Simulation summary

[ωB97M-V//r2SCAN+rVV10] (111) surface of silicon with one H atop every top-layer Si atom, etch step (*Si)SiF3 + H2O(g) → *SiH + SiF3(OH)(g) (H2O breaking the last Si-Si back bond), 1.15 nm² cell (remark: not checked against measurements): adsorption energy of the unreacted molecule (negative = exothermic) = -0.21 eV, ΔE (separated reactants → separated products) = -0.89 eV, reaction energy to the adsorbed products, referenced to the separated reactants, excluding desorption = -1.11 eV, energy of the desorbed gaseous product relative to its adsorbed state = 0.22 eV
[RPBE//r2SCAN+rVV10] amorphous SiO2 surface with 4.1 OH nm⁻², etch step (*O)2SiF(OH) + H2O(g) → (*O)SiF(OH)2 + *OH (H2O breaking the Si-O back bond), at a site where one Si atom starts bonded to F at 1.59, O at 1.59, O at 1.61, O at 1.63 Å, 1.45 nm² cell (remark: not checked against measurements; one patch of a glass that a learned potential made; one site of one small amorphous model; the reference surface relaxed to a lower form; the surface is metastable, as it has a lower form): adsorption energy of the unreacted molecule (negative = exothermic) = -0.29 eV, reaction energy ΔEr from the isolated reactants to the product = 0.37 eV, product energy relative to the isolated reactants, at the most favourable site found = -0.37 eV